Calculated properties

Q: What does transition-state theory with Eckart tunneling on r2SCAN-D4//ωB97X-D3(BJ) give for the gas-phase ligand exchange SiHCl3 + Si(CH3)3[N(CH3)2] ⟶ SiHCl2N(CH3)2 + SiCl(CH3)3 (remark: not checked against measurements; part of the path wasn't followed, so the barrier may be higher)?
A: The log10 of the rate constant in cm³ molecule⁻¹ s⁻¹ (100 °C, high-pressure limit) is -30.5, the log10 of the rate constant in cm³ molecule⁻¹ s⁻¹ (200 °C, high-pressure limit) is -27.6, the log10 of the rate constant in cm³ molecule⁻¹ s⁻¹ (300 °C, high-pressure limit) is -25.8 and the log10 of the rate constant in cm³ molecule⁻¹ s⁻¹ (400 °C, high-pressure limit) is -24.4.

Q: What does transition-state theory with Eckart tunneling on ωB97M-V//ωB97X-D3(BJ) give for the gas-phase ligand exchange Al(CH3)2Cl + BBr3 → Al(CH3)BrCl + BBr2CH3 (remark: not checked against measurements)?
A: The log10 of the rate constant in cm³ molecule⁻¹ s⁻¹ (100 °C, high-pressure limit) is -17.4, the log10 of the rate constant in cm³ molecule⁻¹ s⁻¹ (200 °C, high-pressure limit) is -17.0, the log10 of the rate constant in cm³ molecule⁻¹ s⁻¹ (300 °C, high-pressure limit) is -16.7 and the log10 of the rate constant in cm³ molecule⁻¹ s⁻¹ (400 °C, high-pressure limit) is -16.4.

Q: What does transition-state theory with Eckart tunneling on PW6B95-D3(BJ)//ωB97X-D3(BJ) give for the gas-phase protolysis Sn(CH3)4 + CH3OH → Sn(CH3O)(CH3)3 + CH4 (remark: the same calculation in ωB97M-V missed its lab check on rates)?
A: The log10 of the rate constant in cm³ molecule⁻¹ s⁻¹ (100 °C, high-pressure limit) is -32.2, the log10 of the rate constant in cm³ molecule⁻¹ s⁻¹ (200 °C, high-pressure limit) is -28.3, the log10 of the rate constant in cm³ molecule⁻¹ s⁻¹ (300 °C, high-pressure limit) is -25.7 and the log10 of the rate constant in cm³ molecule⁻¹ s⁻¹ (400 °C, high-pressure limit) is -23.8.

Task: estimate the transition-state theory with Eckart tunneling on PW6B95-D3(BJ)//ωB97X-D3(BJ) result for the gas-phase protolysis Ti(N(CH3)2)4 + CH3CH(CH3)OH → Ti(CH3CH(CH3)O)(N(CH3)2)3 + HN(CH3)2 (remark: the same calculation in ωB97M-V missed its lab check on rates; overstated, as the saddle lies below the reactants).
Answer: log10 of the rate constant in cm³ molecule⁻¹ s⁻¹ (100 °C, high-pressure limit) -16.0, log10 of the rate constant in cm³ molecule⁻¹ s⁻¹ (200 °C, high-pressure limit) -16.1, log10 of the rate constant in cm³ molecule⁻¹ s⁻¹ (300 °C, high-pressure limit) -16.1 and log10 of the rate constant in cm³ molecule⁻¹ s⁻¹ (400 °C, high-pressure limit) -16.1

Task: estimate the transition-state theory with Eckart tunneling on PW6B95-D3(BJ)//ωB97X-D3(BJ) result for the reaction of YCl3 with HCOOH to form Y(HCOO)Cl2 and HCl in the gas phase (remark: the same calculation in ωB97M-V missed its lab check on rates; in ωB97M-V at 300 °C it's limited by collisions, so only an upper bound; overstated, as the saddle lies below the reactants).
Answer: log10 of the rate constant in cm³ molecule⁻¹ s⁻¹ (100 °C, high-pressure limit) -9.4, log10 of the rate constant in cm³ molecule⁻¹ s⁻¹ (200 °C, high-pressure limit) -9.4, log10 of the rate constant in cm³ molecule⁻¹ s⁻¹ (300 °C, high-pressure limit) -9.4 and log10 of the rate constant in cm³ molecule⁻¹ s⁻¹ (400 °C, high-pressure limit) -9.4

Q: What does transition-state theory with Eckart tunneling on ωB97M-V//ωB97X-D3(BJ) give for the exchange reaction SiCl(CH3)3(g) + GeH4(g) → SiHCl(CH3)2(g) + GeH3CH3(g) (remark: not checked against measurements)?
A: The log10 of the rate constant in cm³ molecule⁻¹ s⁻¹ (100 °C, high-pressure limit) is -58.4, the log10 of the rate constant in cm³ molecule⁻¹ s⁻¹ (200 °C, high-pressure limit) is -49.0, the log10 of the rate constant in cm³ molecule⁻¹ s⁻¹ (300 °C, high-pressure limit) is -42.8 and the log10 of the rate constant in cm³ molecule⁻¹ s⁻¹ (400 °C, high-pressure limit) is -38.5.

Q: What does transition-state theory with Eckart tunneling on PW6B95-D3(BJ)//ωB97X-D3(BJ) give for the gas-phase ligand exchange SiBr(CH3)3 + Al(CH3)3 → Si(CH3)4 + Al(CH3)2Br (remark: not checked against measurements)?
A: The log10 of the rate constant in cm³ molecule⁻¹ s⁻¹ (100 °C, high-pressure limit) is -27.3, the log10 of the rate constant in cm³ molecule⁻¹ s⁻¹ (200 °C, high-pressure limit) is -24.8, the log10 of the rate constant in cm³ molecule⁻¹ s⁻¹ (300 °C, high-pressure limit) is -23.1 and the log10 of the rate constant in cm³ molecule⁻¹ s⁻¹ (400 °C, high-pressure limit) is -21.9.

Q: What does transition-state theory with Eckart tunneling on PBE0-D3(BJ)//ωB97X-D3(BJ) give for the silyl-transfer reaction TaI5 + Si2Cl6 → Ta(SiCl3)I4 + SiCl3I in the gas phase (remark: not checked against measurements)?
A: The log10 of the rate constant in cm³ molecule⁻¹ s⁻¹ (100 °C, high-pressure limit) is -40.0, the log10 of the rate constant in cm³ molecule⁻¹ s⁻¹ (200 °C, high-pressure limit) is -35.0, the log10 of the rate constant in cm³ molecule⁻¹ s⁻¹ (300 °C, high-pressure limit) is -31.7 and the log10 of the rate constant in cm³ molecule⁻¹ s⁻¹ (400 °C, high-pressure limit) is -29.4.

Q: What does transition-state theory with Eckart tunneling on PBE0-D3(BJ)//ωB97X-D3(BJ) give for the gas-phase ligand exchange MoO2(acac)2 + SiH2Cl2 → MoO2(acac)Cl + SiH2ClOC(CH3)(CHC(CH3)(O)) (acac: acetylacetonate) (remark: not checked against measurements; part of the path wasn't followed, so the barrier may be higher)?
A: The log10 of the rate constant in cm³ molecule⁻¹ s⁻¹ (100 °C, high-pressure limit) is -27.6, the log10 of the rate constant in cm³ molecule⁻¹ s⁻¹ (200 °C, high-pressure limit) is -25.2, the log10 of the rate constant in cm³ molecule⁻¹ s⁻¹ (300 °C, high-pressure limit) is -23.5 and the log10 of the rate constant in cm³ molecule⁻¹ s⁻¹ (400 °C, high-pressure limit) is -22.4.

Task: estimate the transition-state theory with Eckart tunneling on PBE0-D3(BJ)//ωB97X-D3(BJ) result for the exchange reaction NbCl5(g) + GeH4(g) → NbHCl4(g) + GeH3Cl(g) (remark: not checked against measurements).
Answer: log10 of the rate constant in cm³ molecule⁻¹ s⁻¹ (100 °C, high-pressure limit) -24.8, log10 of the rate constant in cm³ molecule⁻¹ s⁻¹ (200 °C, high-pressure limit) -22.3, log10 of the rate constant in cm³ molecule⁻¹ s⁻¹ (300 °C, high-pressure limit) -20.6 and log10 of the rate constant in cm³ molecule⁻¹ s⁻¹ (400 °C, high-pressure limit) -19.4

Task: estimate the transition-state theory with Eckart tunneling on PW6B95-D3(BJ)//ωB97X-D3(BJ) result for the gas-phase protolysis Rh(EtCp)(chd) + HCOOH → Rh(HCOO)(chd) + EtCpH (EtCpH: 1-ethylcyclopentadiene, chd: 1,3-cyclohexadiene) (remark: the same calculation in ωB97M-V missed its lab check on rates).
Answer: log10 of the rate constant in cm³ molecule⁻¹ s⁻¹ (100 °C, high-pressure limit) -31.5, log10 of the rate constant in cm³ molecule⁻¹ s⁻¹ (200 °C, high-pressure limit) -28.1, log10 of the rate constant in cm³ molecule⁻¹ s⁻¹ (300 °C, high-pressure limit) -25.8 and log10 of the rate constant in cm³ molecule⁻¹ s⁻¹ (400 °C, high-pressure limit) -24.1

Task: estimate the transition-state theory with Eckart tunneling on PBE0-D3(BJ)//ωB97X-D3(BJ) result for MoF5 + (CH3)3CNH2 → Mo((CH3)3CNH)F4 + HF (protonolysis, gas phase) (remark: the same calculation in ωB97M-V missed its lab check on rates; overstated, as the saddle lies below the reactants).
Answer: log10 of the rate constant in cm³ molecule⁻¹ s⁻¹ (100 °C, high-pressure limit) -13.5, log10 of the rate constant in cm³ molecule⁻¹ s⁻¹ (200 °C, high-pressure limit) -13.9, log10 of the rate constant in cm³ molecule⁻¹ s⁻¹ (300 °C, high-pressure limit) -14.2 and log10 of the rate constant in cm³ molecule⁻¹ s⁻¹ (400 °C, high-pressure limit) -14.3

Q: What does transition-state theory with Eckart tunneling on PBE0-D3(BJ)//ωB97X-D3(BJ) (ωB97X-V for some structures) give for the exchange reaction MoF5(g) + SiH(CH3)3(g) → MoHF4(g) + SiF(CH3)3(g) (remark: not checked against measurements)?
A: The log10 of the rate constant in cm³ molecule⁻¹ s⁻¹ (100 °C, high-pressure limit) is -16.9, the log10 of the rate constant in cm³ molecule⁻¹ s⁻¹ (200 °C, high-pressure limit) is -16.6, the log10 of the rate constant in cm³ molecule⁻¹ s⁻¹ (300 °C, high-pressure limit) is -16.3 and the log10 of the rate constant in cm³ molecule⁻¹ s⁻¹ (400 °C, high-pressure limit) is -16.1.

Q: What does transition-state theory with Eckart tunneling on ωB97M-V//ωB97X-D3(BJ) give for the exchange reaction SiH3N(CH3)2(g) + SnCl4(g) → SiH2ClN(CH3)2(g) + SnHCl3(g) (remark: not checked against measurements)?
A: The log10 of the rate constant in cm³ molecule⁻¹ s⁻¹ (100 °C, high-pressure limit) is -27.7, the log10 of the rate constant in cm³ molecule⁻¹ s⁻¹ (200 °C, high-pressure limit) is -25.0, the log10 of the rate constant in cm³ molecule⁻¹ s⁻¹ (300 °C, high-pressure limit) is -23.2 and the log10 of the rate constant in cm³ molecule⁻¹ s⁻¹ (400 °C, high-pressure limit) is -22.0.

Task: estimate the transition-state theory with Eckart tunneling on PW6B95-D3(BJ)//ωB97X-D3(BJ) result for the reaction of MoO(OH)Cl3 with H2O to form MoO(OH)2Cl2 and HCl in the gas phase (remark: the same calculation in ωB97M-V missed its lab check on rates).
Answer: log10 of the rate constant in cm³ molecule⁻¹ s⁻¹ (100 °C, high-pressure limit) -15.3, log10 of the rate constant in cm³ molecule⁻¹ s⁻¹ (200 °C, high-pressure limit) -15.1, log10 of the rate constant in cm³ molecule⁻¹ s⁻¹ (300 °C, high-pressure limit) -14.9 and log10 of the rate constant in cm³ molecule⁻¹ s⁻¹ (400 °C, high-pressure limit) -14.7

Task: estimate the transition-state theory with Eckart tunneling on PBE0-D3(BJ)//ωB97X-D3(BJ) result for the formation of IrH(CH3)Cl3 from IrCl3 and CH4 by gas-phase oxidative addition (remark: the same calculation in ωB97M-V missed its lab check on rates; part of the path wasn't followed, so the barrier may be higher; needs a change of spin, so may be far slower; may be far slower at low pressure; strong spin-orbit coupling is left out).
Answer: log10 of the rate constant in cm³ molecule⁻¹ s⁻¹ (100 °C, triplet path, high-pressure limit) -16.3, log10 of the rate constant in cm³ molecule⁻¹ s⁻¹ (200 °C, triplet path, high-pressure limit) -15.6, log10 of the rate constant in cm³ molecule⁻¹ s⁻¹ (300 °C, triplet path, high-pressure limit) -15.1 and log10 of the rate constant in cm³ molecule⁻¹ s⁻¹ (400 °C, triplet path, high-pressure limit) -14.6

Task: estimate the transition-state theory with Eckart tunneling on ωB97M-V//ωB97X-D3(BJ) result for the gas-phase reaction Hf(MeCp)2(CH3)2 + cyclo[OSiH2OSiH2] → Hf(OSiH2OSiH2(cyclo[C(CH3)CHCHCHCH]))(MeCp)(CH3)2 (second reactant: a molecular model of a siloxane ring of two Si; surface modeled: silica) (remark: not checked against measurements; part of the path wasn't followed, so the barrier may be higher).
Answer: log10 of the rate constant in cm³ molecule⁻¹ s⁻¹ (100 °C, high-pressure limit) -27.0, log10 of the rate constant in cm³ molecule⁻¹ s⁻¹ (200 °C, high-pressure limit) -24.5, log10 of the rate constant in cm³ molecule⁻¹ s⁻¹ (300 °C, high-pressure limit) -22.9 and log10 of the rate constant in cm³ molecule⁻¹ s⁻¹ (400 °C, high-pressure limit) -21.7

Task: estimate the transition-state theory with Eckart tunneling on PW6B95-D3(BJ)//ωB97X-D3(BJ) result for Ir(EtCp)(CO)2 + NH2 → Ir(cyclo[C(CH2CH2)CHCHCHCH])(CO)2 + NH3 in the gas phase (remark: not checked against measurements).
Answer: log10 of the rate constant in cm³ molecule⁻¹ s⁻¹ (100 °C, high-pressure limit) -16.3, log10 of the rate constant in cm³ molecule⁻¹ s⁻¹ (200 °C, high-pressure limit) -15.9, log10 of the rate constant in cm³ molecule⁻¹ s⁻¹ (300 °C, high-pressure limit) -15.5 and log10 of the rate constant in cm³ molecule⁻¹ s⁻¹ (400 °C, high-pressure limit) -15.2

Q: What does transition-state theory with Eckart tunneling on CCSD(T)//ωB97X-D3(BJ) give for the exchange reaction B(CH3)3(g) + GeH4(g) → BH(CH3)2(g) + GeH3CH3(g) (remark: not checked against measurements; its basis overbinds saddles with such heavy atoms, so the barrier is probably too low)?
A: The log10 of the rate constant in cm³ molecule⁻¹ s⁻¹ (100 °C, high-pressure limit) is -34.2, the log10 of the rate constant in cm³ molecule⁻¹ s⁻¹ (200 °C, high-pressure limit) is -29.9, the log10 of the rate constant in cm³ molecule⁻¹ s⁻¹ (300 °C, high-pressure limit) is -27.0 and the log10 of the rate constant in cm³ molecule⁻¹ s⁻¹ (400 °C, high-pressure limit) is -25.0.